When Cd substituting for Al in LuAlO3 in Imma (1 in 8) is calculated with r²SCAN, the lattice constant a is 5.207 Å, the b-axis length is 7.641 Å, the unit cell dimension c is 5.216 Å, the mean distance between the dopant and its 6 nearest neighbours is 2.138 Å and the atomic volume change ΔΩ/Ω_0 is 4.612 %. We ran r²SCAN on Ga substituting for Sb in NbSiSb in P4/nmm (1 in 8) and found that its lattice constant a is 3.626 Å, its unit cell dimension c is 8.240 Å, its mean distance between the dopant and its 9 nearest neighbours is 2.993 Å and its atomic volume change ΔΩ/Ω_0 is -1.271 %. When a nanosheet of Nb2Se3 is calculated with r²SCAN, the lattice constant a is 3.453 Å and the z_max − z_min of the atomic positions is 6.805 Å. We ran r²SCAN on Mo6Ta2Ti in No. 162 and found that its lattice constant a is 7.718 Å and its unit cell dimension c is 2.810 Å. When Au3Mg5 in No. 140 is calculated with r²SCAN, the lattice constant a is 10.60 Å and the unit cell dimension c is 5.338 Å. We ran r²SCAN on ordered Rb2Se0.5Te0.5 in No. 166 and found that its lattice constant a is 5.874 Å, its unit cell dimension c is 28.77 Å, its density is 3.178 g/cm^3, its mean distance to the closest neighbouring atom is 3.529 Å and its mean separation ⟨d⟩ between selenium and its 8 closest neighbors is 3.537 Å. When AlAu2 in No. 141 is calculated with r²SCAN, the lattice constant a is 2.998 Å, the unit cell dimension c is 23.02 Å, the density is 13.51 g/cm^3, the mean distance to the closest neighbouring atom is 2.675 Å and the minimum atomic pair distance r_min is 2.675 Å. In experiments on CdDy (Pm-3m), a = 3.716 Å (CsCl type, 298 K). When CsCl-type CdDy is calculated with PBEsol, the lattice constant a is 3.719 Å, the density is 8.875 g/cm^3, the mean distance to the closest neighbouring atom is 3.221 Å and the minimum atomic pair distance r_min is 3.221 Å. We ran r²SCAN on Ba3O in No. 67 and found that its lattice constant a is 6.394 Å, its b-axis length is 20.84 Å, its unit cell dimension c is 6.670 Å, its density is 3.198 g/cm^3, its mean distance to the closest neighbouring atom is 3.013 Å and its minimum atomic pair distance r_min is 2.489 Å. When S on the Se site (S_Se) (site 1 of 4) in VSe2 in No. 187 (1 in 24) is calculated with rVV10, the lattice constant a is 3.378 Å, the unit cell dimension c is 25.18 Å, the mean distance between the dopant and its 3 nearest neighbours is 2.385 Å and the atomic volume change ΔΩ/Ω_0 is -0.618 %. We ran r²SCAN on I on the S site (I_S) in kesterite SnZnCu2S4 (1 in 16) and found that its lattice constant a is 5.462 Å, its unit cell dimension c is 10.97 Å, its mean distance between the dopant and its 4 nearest neighbours is 2.826 Å and its atomic volume change ΔΩ/Ω_0 is 3.173 %. When Al3Zr5N in No. 193 is calculated with r²SCAN, the lattice constant a is 8.218 Å and the unit cell dimension c is 5.654 Å. When Au on the Pd site (Au_Pd) in PdHf2Sb3 in No. 115 (1 in 4) is calculated with r²SCAN, the lattice constant a is 3.955 Å, the unit cell dimension c is 8.548 Å, the mean distance between the dopant and its 8 nearest neighbours is 2.939 Å and the atomic volume change ΔΩ/Ω_0 is 0.717 %. We ran r²SCAN on Ti on the Pt site (Ti_Pt) in moncheite (PtTe2) (11.1% Ti) and found that its lattice constant a is 3.998 Å, its unit cell dimension c is 5.852 Å, its mean distance between the dopant and its 6 nearest neighbours is 2.772 Å and its atomic volume change ΔΩ/Ω_0 is 3.821 %. When Be on the Cu site (Be_Cu) (site 1 of 2) in kesterite-type ZnCu2GeS4 (1 in 8) is calculated with r²SCAN, the lattice constant a is 5.316 Å, the unit cell dimension c is 10.49 Å, the mean distance between the dopant and its 4 nearest neighbours is 2.154 Å and the atomic volume change ΔΩ/Ω_0 is -0.004 %. We ran rVV10 on P substituting for N in CuH6N2Br in C2/c (1 in 12) and found that its lattice constant a is 6.963 Å, its b-axis length is 12.72 Å, its unit cell dimension c is 5.731 Å, its mean distance between the dopant and its 3 nearest neighbours is 1.423 Å and its atomic volume change ΔΩ/Ω_0 is 2.419 %. When In on the Ga site (In_Ga) in GaPdLa in No. 157 (1 in 9) is calculated with r²SCAN, the lattice constant a is 7.337 Å, the unit cell dimension c is 4.245 Å, the mean distance between the dopant and its 6 nearest neighbours is 2.897 Å and the atomic volume change ΔΩ/Ω_0 is 1.287 %. We ran r²SCAN on Be substituting for Al in V3Al in Pm-3n (1 in 8) and found that its lattice constant a is 4.759 Å, its mean distance between the dopant and its 12 nearest neighbours is 2.576 Å and its atomic volume change ΔΩ/Ω_0 is -1.435 %. We ran PBEsol on La substituting for Ce in CeNi2 in Fd-3m (1 in 8) and found that its lattice constant a is 7.084 Å, its mean distance between the dopant and its 16 nearest neighbours is 2.998 Å and its atomic volume change ΔΩ/Ω_0 is 0.959 %. When Ru on the Bi site (Ru_Bi) (site 2 of 2) in Bi2SrO4 in No. 12 (1 in 8) is calculated with r2SCAN+rVV10, the lattice constant a is 18.91 Å, the b-axis length is 4.285 Å, the unit cell dimension c is 5.939 Å, the mean distance between the dopant and its 4 nearest neighbours is 1.954 Å and the atomic volume change ΔΩ/Ω_0 is -3.305 %. We ran r²SCAN on RuLaBa2O6 in No. 225 (remark: not the ground state) and found that its lattice constant a is 8.578 Å, its density is 6.425 g/cm^3, its mean distance to the closest neighbouring atom is 2.208 Å and its mean nearest-neighbour distance of O is 1.952 Å. When P on the N site (P_N) (site 2 of 2) in Nb8CN3 in No. 164 (1 in 12) is calculated with r²SCAN, the lattice constant a is 3.151 Å, the unit cell dimension c is 19.58 Å, the mean distance between the dopant and its 6 nearest neighbours is 2.319 Å and the atomic volume change ΔΩ/Ω_0 is 1.719 %. We ran r²SCAN on V3TaTi4Si8 in No. 25 and found that its lattice constant a is 3.469 Å, its b-axis length is 7.453 Å and its unit cell dimension c is 8.667 Å. We ran r²SCAN on In on the Si site (In_Si) (site 2 of 2) in BeMgSi2As4 in No. 82 (1 in 10) and found that its lattice constant a is 5.612 Å, its unit cell dimension c is 10.90 Å, its mean distance between the dopant and its 4 nearest neighbours is 2.621 Å and its atomic volume change ΔΩ/Ω_0 is 1.473 %. We ran r²SCAN on VNbCSn in No. 187 and found that its lattice constant a is 3.173 Å, its unit cell dimension c is 13.43 Å, its density is 7.786 g/cm^3, its mean distance to the closest neighbouring atom is 2.310 Å and its minimum atomic pair distance r_min is 2.059 Å. We ran r²SCAN on Ga on the Zn site (Ga_Zn) (next to 2 S and 2 Se) in Zn3SSeTe in No. 5 (1 in 15) and found that its lattice constant a is 5.780 Å, its b-axis length is 17.03 Å, its unit cell dimension c is 4.120 Å, its mean distance between the dopant and its 4 nearest neighbours is 2.552 Å and its atomic volume change ΔΩ/Ω_0 is 1.178 %. We ran r²SCAN on In on the Al site (In_Al) in AlPd3Pt4 in No. 12 (1 in 4) and found that its lattice constant a is 5.553 Å, its b-axis length is 5.553 Å, its unit cell dimension c is 8.272 Å, its mean distance between the dopant and its 12 nearest neighbours is 2.788 Å and its atomic volume change ΔΩ/Ω_0 is 1.283 %. When Hg7Se2Te5 in No. 8 is calculated with r²SCAN, the lattice constant a is 7.919 Å, the b-axis length is 4.571 Å and the unit cell dimension c is 26.26 Å. When KGeF3 in No. 11 is calculated with HSE06, the lattice constant a is 4.684 Å, the b-axis length is 5.647 Å, the unit cell dimension c is 7.493 Å, the density is 2.848 g/cm^3, the mean distance to the closest neighbouring atom is 2.021 Å and the lattice parameter β (conventional cell) is 96.98 deg. When Ag on the Zr site (Ag_Zr) in monoclinic ZrO2 in No. 14 (1 in 8) is calculated with PBEsol, the lattice constant a is 5.163 Å, the b-axis length is 5.188 Å, the unit cell dimension c is 5.336 Å, the mean distance between the dopant and its 7 nearest neighbours is 2.212 Å and the atomic volume change ΔΩ/Ω_0 is 0.974 %. We ran HSE06 on P on the Mg site (P_Mg) in Al2MgO4 in No. 63 (1 in 10) and found that its lattice constant a is 2.778 Å, its b-axis length is 9.190 Å, its unit cell dimension c is 9.452 Å, its mean distance between the dopant and its 6 nearest neighbours is 2.283 Å and its atomic volume change ΔΩ/Ω_0 is 1.562 %. We ran r²SCAN on Si on the Ge site (Si_Ge) in PtScLiGe in No. 216 (1 in 8) and found that its lattice constant a is 6.248 Å, its mean distance between the dopant and its 8 nearest neighbours is 2.669 Å and its atomic volume change ΔΩ/Ω_0 is -0.472 %.